First-principles data

r2SCAN+SOC gives Cs2Rb2ZnBi2 [R-3m] a valence spin splitting of 0.00 meV, a valence spin splitting coefficient α of 0.00 eV Å, a conduction spin splitting of 0.00 meV and a conduction spin splitting coefficient α of 0.00 eV Å.
r2SCAN+rVV10 predicts that C6H9ClN2O2 [C2/c] has a distance to the next valence band of 0.00 eV.
r2SCAN shifted to the HSE06 gap gives SrEuF4 [P4/mmm] a refractive index at 589 nm (across c) of 1.57 and a refractive index at 589 nm (along c) of 1.55.
r²SCAN gives CaLaPt8B2 [P6/mmm] a mean Bader charge (Ca) of 1.49 e, a mean Bader charge (La) of 1.74 e, a mean Bader charge (Pt) of -0.48 e and a mean Bader charge (B) of 0.31 e.